Simulation summary

With LAK, we obtain for CaAuIn2 [Cmcm, no. 63] (DFT-r2SCAN optimised structure, a_0 < c_0 < b_0) an areal ballistic conductance for transport normal to the (001) plane of 0.347 ×10¹⁵ S/m², an areal ballistic conductance for transport normal to the (100) plane of 0.407 ×10¹⁵ S/m², an areal ballistic conductance for transport normal to the (010) plane of 0.309 ×10¹⁵ S/m², an areal ballistic conductance for transport normal to the (110) plane of 0.396 ×10¹⁵ S/m², an areal ballistic conductance for transport normal to the (101) plane of 0.398 ×10¹⁵ S/m² and an areal ballistic conductance for transport normal to the (011) plane of 0.348 ×10¹⁵ S/m².
With r²SCAN, we obtain for ZrRhSn [P-62c, no. 190] (cell and coordinates from the r²SCAN meta-GGA) an areal ballistic conductance for transport normal to the (0001) plane of 0.363 ×10¹⁵ S/m², an areal ballistic conductance for transport normal to the (10-10) plane of 0.111 ×10¹⁵ S/m², an areal ballistic conductance for transport normal to the (11-20) plane of 0.114 ×10¹⁵ S/m² and an areal ballistic conductance for transport normal to the (10-11) plane of 0.249 ×10¹⁵ S/m².
With LAK, we obtain for buckhornite (Pb2BiAuTe2S3) (DFT-r2SCAN optimised structure, a_0 < c_0 < b_0) (remark: without dispersion, so weakly bound layers or chains may lie too far apart) an areal ballistic conductance for transport normal to the (111) plane of 0.101 ×10¹⁵ S/m².
With r²SCAN, we obtain for IrCuAl2 [Cmme, no. 67] (DFT-r2SCAN optimised structure, a_0 < c_0 < b_0) an areal ballistic conductance for transport normal to the (111) plane of 0.105 ×10¹⁵ S/m².
Calculations on BaPdSi3 [I4mm, no. 107] (cell and coordinates from the r²SCAN meta-GGA) with LAK yield an areal ballistic conductance for transport normal to the (001) plane of 0.339 ×10¹⁵ S/m², an areal ballistic conductance for transport normal to the (100) plane of 0.536 ×10¹⁵ S/m², an areal ballistic conductance for transport normal to the (110) plane of 0.544 ×10¹⁵ S/m², an areal ballistic conductance for transport normal to the (101) plane of 0.517 ×10¹⁵ S/m² and an areal ballistic conductance for transport normal to the (111) plane of 0.532 ×10¹⁵ S/m².
With r²SCAN, we obtain for NbNiP [Pnma, no. 62] (crystal structure from r2SCAN, cell edges b, a, c in order of increasing length) an areal ballistic conductance for transport normal to the (001) plane of 0.192 ×10¹⁵ S/m², an areal ballistic conductance for transport normal to the (100) plane of 0.172 ×10¹⁵ S/m², an areal ballistic conductance for transport normal to the (010) plane of 0.173 ×10¹⁵ S/m², an areal ballistic conductance for transport normal to the (110) plane of 0.176 ×10¹⁵ S/m², an areal ballistic conductance for transport normal to the (101) plane of 0.189 ×10¹⁵ S/m² and an areal ballistic conductance for transport normal to the (011) plane of 0.178 ×10¹⁵ S/m².
Calculations on CrB-type NbB [Cmcm] with LAK (remark: not checked against measurements) yield an areal ballistic conductance for transport normal to the (111) plane of 0.503 ×10¹⁵ S/m² and a mean ballistic G/A, averaged over all planes of 0.520 ×10¹⁵ S/m².
Calculations on LaNiSn [Pnma, no. 62] (r²SCAN geometry, b < c < a setting) with LAK yield an areal ballistic conductance for transport normal to the (001) plane of 0.253 ×10¹⁵ S/m², an areal ballistic conductance for transport normal to the (100) plane of 0.351 ×10¹⁵ S/m², an areal ballistic conductance for transport normal to the (010) plane of 0.350 ×10¹⁵ S/m², an areal ballistic conductance for transport normal to the (110) plane of 0.340 ×10¹⁵ S/m², an areal ballistic conductance for transport normal to the (101) plane of 0.313 ×10¹⁵ S/m² and an areal ballistic conductance for transport normal to the (011) plane of 0.317 ×10¹⁵ S/m².
Calculations on Td-NbIrTe4 [Pmn21] (r2SCAN structure, axes a < b < c) with LAK (remark: without dispersion, so weakly bound layers or chains may lie too far apart; its Fermi surface is small, so slight doping could change this greatly) yield an areal ballistic conductance for transport normal to the (111) plane of 0.0561 ×10¹⁵ S/m².
Calculations on HfNiAl [P-62m, no. 189] (cell and coordinates from the r²SCAN meta-GGA) with PBEsol yield an areal ballistic conductance for transport normal to the (0001) plane of 0.594 ×10¹⁵ S/m², an areal ballistic conductance for transport normal to the (10-10) plane of 0.126 ×10¹⁵ S/m², an areal ballistic conductance for transport normal to the (11-20) plane of 0.125 ×10¹⁵ S/m² and an areal ballistic conductance for transport normal to the (10-11) plane of 0.520 ×10¹⁵ S/m².
With r²SCAN, we obtain for La2TeI2 [R-3m, no. 166] (cell and coordinates from the r²SCAN meta-GGA) (remark: without dispersion, so weakly bound layers or chains may lie too far apart) an areal ballistic conductance for transport normal to the (0001) plane of 0.0130 ×10¹⁵ S/m², an areal ballistic conductance for transport normal to the (10-10) plane of 0.263 ×10¹⁵ S/m², an areal ballistic conductance for transport normal to the (11-20) plane of 0.261 ×10¹⁵ S/m² and an areal ballistic conductance for transport normal to the (10-11) plane of 0.262 ×10¹⁵ S/m².
With r2SCAN with spin–orbit coupling, we obtain for LaNi9Si2 [I4_1/amd, no. 141] (cell and coordinates from the r²SCAN meta-GGA) an areal ballistic conductance for transport normal to the (001) plane of 0.510 ×10¹⁵ S/m², an areal ballistic conductance for transport normal to the (100) plane of 0.284 ×10¹⁵ S/m², an areal ballistic conductance for transport normal to the (110) plane of 0.304 ×10¹⁵ S/m², an areal ballistic conductance for transport normal to the (101) plane of 0.462 ×10¹⁵ S/m² and an areal ballistic conductance for transport normal to the (111) plane of 0.437 ×10¹⁵ S/m².
With r²SCAN, we obtain for Ca3Pd2 [R-3, no. 148] (cell and coordinates from the r²SCAN meta-GGA) an areal ballistic conductance for transport normal to the (0001) plane of 0.272 ×10¹⁵ S/m², an areal ballistic conductance for transport normal to the (10-10) plane of 0.225 ×10¹⁵ S/m², an areal ballistic conductance for transport normal to the (11-20) plane of 0.225 ×10¹⁵ S/m² and an areal ballistic conductance for transport normal to the (10-11) plane of 0.233 ×10¹⁵ S/m².
Calculations on W3CoB3 [Cmcm, no. 63] (relaxed using the r2SCAN functional, a the shortest axis and c the longest) with LAK yield an areal ballistic conductance for transport normal to the (111) plane of 0.431 ×10¹⁵ S/m².
With r2SCAN with spin–orbit coupling, we obtain for NiAs-type nickel bismuthide [P6_3/mmc, no. 194] (remark: not checked against measurements) an areal ballistic conductance for transport normal to the (0001) plane of 0.711 ×10¹⁵ S/m², an areal ballistic conductance for transport normal to the (10-10) plane of 0.772 ×10¹⁵ S/m², an areal ballistic conductance for transport normal to the (11-20) plane of 0.790 ×10¹⁵ S/m², an areal ballistic conductance for transport normal to the (10-11) plane of 0.748 ×10¹⁵ S/m² and a mean ballistic G/A, averaged over all planes of 0.746 ×10¹⁵ S/m².
Calculations on LaNiIn4 [Cmcm, no. 63] (DFT-r2SCAN optimised structure, a_0 < c_0 < b_0) with r²SCAN yield an areal ballistic conductance for transport normal to the (001) plane of 0.414 ×10¹⁵ S/m², an areal ballistic conductance for transport normal to the (100) plane of 0.445 ×10¹⁵ S/m², an areal ballistic conductance for transport normal to the (010) plane of 0.304 ×10¹⁵ S/m², an areal ballistic conductance for transport normal to the (110) plane of 0.436 ×10¹⁵ S/m², an areal ballistic conductance for transport normal to the (101) plane of 0.429 ×10¹⁵ S/m² and an areal ballistic conductance for transport normal to the (011) plane of 0.393 ×10¹⁵ S/m².
Calculations on LiPd [P-6m2, no. 187] with HSE06 (remark: not checked against measurements) yield an areal ballistic conductance for transport normal to the (0001) plane of 0.274 ×10¹⁵ S/m², an areal ballistic conductance for transport normal to the (10-10) plane of 0.682 ×10¹⁵ S/m², an areal ballistic conductance for transport normal to the (11-20) plane of 0.730 ×10¹⁵ S/m², an areal ballistic conductance for transport normal to the (10-11) plane of 0.618 ×10¹⁵ S/m² and a mean ballistic G/A, averaged over all planes of 0.603 ×10¹⁵ S/m².
Calculations on TiCu4 [Pnma, no. 62] (crystal structure from r2SCAN, cell edges b, a, c in order of increasing length) with PBEsol yield an areal ballistic conductance for transport normal to the (001) plane of 0.445 ×10¹⁵ S/m², an areal ballistic conductance for transport normal to the (100) plane of 0.453 ×10¹⁵ S/m², an areal ballistic conductance for transport normal to the (010) plane of 0.550 ×10¹⁵ S/m², an areal ballistic conductance for transport normal to the (110) plane of 0.510 ×10¹⁵ S/m², an areal ballistic conductance for transport normal to the (101) plane of 0.444 ×10¹⁵ S/m² and an areal ballistic conductance for transport normal to the (011) plane of 0.531 ×10¹⁵ S/m².
With LAK, we obtain for L12 Pt3Ag (cell and coordinates from the r²SCAN meta-GGA) an areal ballistic conductance for transport normal to the (001) plane of 1.05 ×10¹⁵ S/m², an areal ballistic conductance for transport normal to the (110) plane of 1.05 ×10¹⁵ S/m² and an areal ballistic conductance for transport normal to the (111) plane of 1.03 ×10¹⁵ S/m².
Calculations on orthorhombic dinickel silicide with HSE06 (remark: not checked against measurements) yield an areal ballistic conductance for transport normal to the (111) plane of 0.637 ×10¹⁵ S/m² and a mean ballistic G/A, averaged over all planes of 0.628 ×10¹⁵ S/m².
With r2SCAN with spin–orbit coupling, we obtain for Ca2MgPd2 [Immm, no. 71] (relaxed using the r2SCAN functional, a the shortest axis and c the longest) an areal ballistic conductance for transport normal to the (111) plane of 0.549 ×10¹⁵ S/m².
With PBEsol, we obtain for Nb5N6 [P6_3/mcm, no. 193] (cell and coordinates from the r²SCAN meta-GGA) an areal ballistic conductance for transport normal to the (0001) plane of 0.461 ×10¹⁵ S/m², an areal ballistic conductance for transport normal to the (10-10) plane of 0.368 ×10¹⁵ S/m², an areal ballistic conductance for transport normal to the (11-20) plane of 0.370 ×10¹⁵ S/m² and an areal ballistic conductance for transport normal to the (10-11) plane of 0.405 ×10¹⁵ S/m².
With r2SCAN with spin–orbit coupling, we obtain for Zr2Al3 [Fdd2, no. 43] (at the r2SCAN equilibrium geometry, lattice constants ordered c < a < b) an areal ballistic conductance for transport normal to the (001) plane of 0.480 ×10¹⁵ S/m², an areal ballistic conductance for transport normal to the (100) plane of 0.356 ×10¹⁵ S/m², an areal ballistic conductance for transport normal to the (010) plane of 0.302 ×10¹⁵ S/m², an areal ballistic conductance for transport normal to the (110) plane of 0.334 ×10¹⁵ S/m², an areal ballistic conductance for transport normal to the (101) plane of 0.441 ×10¹⁵ S/m² and an areal ballistic conductance for transport normal to the (011) plane of 0.457 ×10¹⁵ S/m².
With r2SCAN with spin–orbit coupling, we obtain for LuMo6Se8 [R-3, no. 148] (cell and coordinates from the r²SCAN meta-GGA) an areal ballistic conductance for transport normal to the (0001) plane of 0.229 ×10¹⁵ S/m², an areal ballistic conductance for transport normal to the (10-10) plane of 0.0864 ×10¹⁵ S/m², an areal ballistic conductance for transport normal to the (11-20) plane of 0.0874 ×10¹⁵ S/m² and an areal ballistic conductance for transport normal to the (10-11) plane of 0.146 ×10¹⁵ S/m².
With r2SCAN with spin–orbit coupling, we obtain for Mg2Ni3P [R-3m, no. 166] (remark: not checked against measurements) an areal ballistic conductance for transport normal to the (0001) plane of 1.00 ×10¹⁵ S/m², an areal ballistic conductance for transport normal to the (10-10) plane of 0.540 ×10¹⁵ S/m², an areal ballistic conductance for transport normal to the (11-20) plane of 0.529 ×10¹⁵ S/m², an areal ballistic conductance for transport normal to the (10-11) plane of 0.587 ×10¹⁵ S/m² and a mean ballistic G/A, averaged over all planes of 0.715 ×10¹⁵ S/m².
With r2SCAN with spin–orbit coupling, we obtain for A15 Nb3Ir (cell and coordinates from the r²SCAN meta-GGA) an areal ballistic conductance for transport normal to the (001) plane of 0.494 ×10¹⁵ S/m², an areal ballistic conductance for transport normal to the (110) plane of 0.505 ×10¹⁵ S/m² and an areal ballistic conductance for transport normal to the (111) plane of 0.525 ×10¹⁵ S/m².
With PBEsol, we obtain for Sr2PbGe2 [Cmmm] (r2SCAN structure, axes a < c < b) an areal ballistic conductance for transport normal to the (111) plane of 0.372 ×10¹⁵ S/m².
With r²SCAN, we obtain for CaPtSn [Pnma, no. 62] (crystal structure from r2SCAN, cell edges b, a, c in order of increasing length) an areal ballistic conductance for transport normal to the (001) plane of 0.384 ×10¹⁵ S/m², an areal ballistic conductance for transport normal to the (100) plane of 0.272 ×10¹⁵ S/m², an areal ballistic conductance for transport normal to the (010) plane of 0.410 ×10¹⁵ S/m², an areal ballistic conductance for transport normal to the (110) plane of 0.375 ×10¹⁵ S/m², an areal ballistic conductance for transport normal to the (101) plane of 0.352 ×10¹⁵ S/m² and an areal ballistic conductance for transport normal to the (011) plane of 0.423 ×10¹⁵ S/m².
Calculations on B2 LuPd with RPBE (remark: not checked against measurements) yield an areal ballistic conductance for transport normal to the (001) plane of 0.772 ×10¹⁵ S/m², an areal ballistic conductance for transport normal to the (110) plane of 0.870 ×10¹⁵ S/m², an areal ballistic conductance for transport normal to the (111) plane of 0.908 ×10¹⁵ S/m² and a mean ballistic G/A, averaged over all planes of 0.862 ×10¹⁵ S/m².
Calculations on LaAl2Ge2 [P-3m1, no. 164] (cell and coordinates from the r²SCAN meta-GGA) with PBEsol yield an areal ballistic conductance for transport normal to the (0001) plane of 0.201 ×10¹⁵ S/m², an areal ballistic conductance for transport normal to the (10-10) plane of 0.500 ×10¹⁵ S/m², an areal ballistic conductance for transport normal to the (11-20) plane of 0.503 ×10¹⁵ S/m² and an areal ballistic conductance for transport normal to the (10-11) plane of 0.451 ×10¹⁵ S/m².
Calculations on Pt3Sb2 [Ibam, no. 72] (at the r2SCAN equilibrium geometry, lattice constants ordered c < a < b) with HSE06 yield an areal ballistic conductance for transport normal to the (111) plane of 0.312 ×10¹⁵ S/m².
With RPBE, we obtain for rutile iridium(IV) oxide (remark: not checked against measurements) an areal ballistic conductance for transport normal to the (001) plane of 0.509 ×10¹⁵ S/m², an areal ballistic conductance for transport normal to the (100) plane of 0.667 ×10¹⁵ S/m², an areal ballistic conductance for transport normal to the (110) plane of 0.631 ×10¹⁵ S/m², an areal ballistic conductance for transport normal to the (101) plane of 0.562 ×10¹⁵ S/m², an areal ballistic conductance for transport normal to the (111) plane of 0.590 ×10¹⁵ S/m² and a mean ballistic G/A, averaged over all planes of 0.609 ×10¹⁵ S/m².